With r2SCAN+rVV10, we obtain for Er2RhSi3 (space group Fddd) a calculated density of 7.77 g/cc, an energy relative to competing phases of 14 meV/atom and an electronic DOS g(E_F) of 0.24 per eV per atom.

Calculations on Sc₂Th₃N₆ (space group R3̄c, rhombohedral) with HSEsol yield a V/N of 14 A^3/atom.

Calculations on CdZn3In2Al2As4S4 (space group P1) with DFT-LDA yield a B_0 of 71 GPa.

With r2SCAN+U, we obtain for the (011) surface of Na₂Ca₆Mn₈Si₁₅H₃O₄₂(BO₃) (space group P1, triclinic) (remark: perhaps lowered by a distortion) a surface energy per unit area of 1.1 J/m^2.